DFT results

Formula	Space group	System	Method	Result
tetragonal Ti2Sr3O6(101) surface	I4/mmm	3.8 Å film	DFT-PBEsol	surface energy 1.03 J/m²
monoclinic WVBC	Pm	-	DFT (LDA)	density of states within about 0.4 eV of the Fermi level 0.508 states/eV per atom